- Sn2ZrSe6 (space group P-31m), freestanding sheet, number of layers: 1: DFT (LDA) (remark: doubtful: it includes the strain energy of another functional's geometry) formation energy -0.54 eV per atom
- FeAgPd5Cu2 (space group Fmm2): MACE-MPA-0 (machine-learned potential) formation energy -0.07 eV per atom
- 3R delafossite CuYO2, Co-for-Cu substitution (Co_Cu), 1 out of 7: DFT (r2SCAN) calculated widest gap near the Fermi level 2.290 eV, calculated gap between filled and empty levels 2.290 eV [experiment: undoped CuYO2 (phase not stated): optical gap = 3.5 eV]
- (010) Pb5S2SeTe2 surface (space group Imm2), 12.4-Å-thick slab: HSEsol calculated smallest direct gap 1.564 eV
- (10-10) Ga3RhIr2Mg3 surface (space group P-62m), 12.6-Å-thick slab: DFT (r2SCAN) calculated band gap 0.00 eV
- CdBeSe2 (space group Pmc21), As-for-Se substitution (As_Se) (site 1 of 2), 1 out of 16: hybrid DFT (HSE06) substitution energy 2.65 eV
- Al2NiPd3Zr2 (space group P3m1): DFT-PBEsol bulk modulus 161 GPa
- CuYCaTe3 (space group P21/m): DFT (LDA) mean electron effective mass 0.36 electron masses
- (100) YTe2 surface (space group P4/nmm), 19.7-Å-thick slab: WC (remark: doubtful) density of states within about 0.2 eV of the Fermi level 0.247 states/eV per atom
- W2S3Te (space group C2/m), freestanding sheet, 4 layers thick: DFT (LDA) calculated smallest direct gap 1.362 eV
- Ti3Hf4C2N5 (space group R3m), Bi-for-Hf substitution (Bi_Hf) (site 2 of 4), 8.33% Bi-doped: hybrid DFT (HSE06) density of states within about 0.4 eV of the Fermi level 0.218 states/eV per atom
- (11-20) ZnKP surface (space group P63/mmc), 10.1-Å-thick slab: HISS ionization potential 4.51 eV
- ZnLa2Ge (space group Fm-3m), K-for-La substitution (K_La), 1 out of 16: DFT-PBEsol lattice constant a 7.386 Å, mean distance from the doped site to its 8 nearest neighbours 3.274 Å, change in volume per atom 0.614 %
- (001) orthorhombic Pt3Si surface, 13.8-Å-thick slab: r2SCAN+SOC (remark: doubtful: it includes the strain energy of another functional's geometry) surface energy 1.78 J/m²
- ThCr2Si2-type SrCo2Si2 (space group I4/mmm), (100) surface, 5.8 Å film: BLYP (remark: doubtful: it includes the strain energy of another functional's geometry) surface energy 1.10 J/m²
- Al3PtTi2 (space group P63/mmc): PBEsol+DMFT largest lasting moment of a d shell in the paramagnet 0.452 μB, largest instantaneous moment of a d shell 1.690 μB, mass enhancement of the quasiparticles 1.356